At the r2SCAN on HSE06 geometries level, Ir substituting for In (IrIn) in cubic indium oxide (charge +3, spin 3/2, on the In site with 6 O at a mean 2.18 Å, about S6 symmetry, nucleus: In with 6 O at 2.12 to 2.29 Å, 6.11 Å from the atom with the most spin, mean of 6 alike) shows a quadrupole coupling eQVzz/h of ¹¹⁵In of 175 MHz and a net spin on the atom (in its Voronoi cell) of 0.000 electrons.